Calculated properties

Crystal & Symmetry & Case & Method & Remark & Result \\
\hline
Ca3MgAg5La3 & Imm2 & - & HISS & - & mean atomic volume 28.0 Å³/atom \\
La2Pt4ZnAg3 & C222 & - & r²SCAN & - & largest Zn–ligand distance in the first coordination shell 2.827 angstrom \\
Be4ZnCd3Se8 & P1 & - & r²SCAN & - & mean atomic volume 21.6 Å³/atom \\
MnCo4Ga3 & R-3m & (0001) plane strained biaxially by -2.4% & LDA & - & mean density of states in a window of roughly ±0.2 eV centred on EF 0.541 states/eV per atom; spin polarization near EF 46.56 %; maximum local spin moment 2.796 μB \\
TaCo5 & Cmmm & - & r2SCAN+rVV10 & - & mean density of states in a window of roughly ±0.4 eV centred on EF 0.721 states/eV per atom; spin polarization near EF -55.38 %; maximum local spin moment 1.734 μB \\
CaMgAu2 & P4/mmm & - & PET-MAD-S 1.6 (machine-learned potential) & - & bulk modulus B0 65 GPa \\
B4P3Sb & P3m1 & - & PET-OMat-S (machine-learned potential) & without LO-TO splitting & highest Γ-point phonon frequency 757 cm-1 \\
Zn4CuSi & P4/mmm & - & PBEsol & - & electrical resistivity at 300 K 8.0 μΩ-cm \\
HfSeH2 & R3m & -2.25% biaxial strain parallel to (0001), zero out-of-plane strain & BLYP & without LO-TO splitting & highest Γ-point phonon frequency 1426 cm-1 \\
SrO2 & C2/c & - & vdW-DF & - & theoretical smallest direct gap 2.920 eV \\
Y3Rh2Ag & P4/mmm & - & MACE-MPA-0 (machine-learned potential) & - & bulk modulus B0 81 GPa \\
Al2SnTe & I-42d & - & PET-OMat-S (machine-learned potential) & - & lowest zone-centre optic mode frequency (negative when imaginary) 55.77 cm-1 \\
AlVO4 & Cmcm & - & PBEsol & - & Debye temperature from elastic constants 656.2 K; directional harmonic mean hole mass ⟨1/mh*⟩⁻¹ 1.871 m0 \\
Ti3MoWAl & I4/mmm & - & EAM (force field) & doubtful: it relaxed to a cell whose proportions differ from the given one's by over 8% & mean atomic volume 16.9 Å³/atom \\
InAl3P3Sb & Amm2 & - & SOGGA & without LO-TO splitting & highest Γ-point phonon frequency 401 cm-1 \\
LaRhGe3 & I4mm & - & r²SCAN & - & lowest zone-centre optic mode frequency (negative when imaginary) 99.37 cm-1 \\